| formula | symmetry | theory | remark | E_form [eV atom⁻¹] |
|---|---|---|---|---|
| Tl3AsS4 | Pnma | BLYP | it relaxed far from the starting structure | -0.35 |